DFT results

According to r2SCAN+U shifted to the HSE06 gap, PbFeNpO6 [P-31c] has a n_o(589 nm) of 2.76 and a refractive index along the c axis at 589 nm of 2.53.
At the r2SCAN+U shifted to the HSE06 gap level, monoclinic Ba₂CaCuMo₂F₁₄ [#15] shows a real part of the refractive index at 589 nm with the electric field 39° off the a axis of 1.60, a refractive index (589 nm, 39° from c) of 1.70 and an index of refraction along b at a wavelength of 589 nm of 1.70.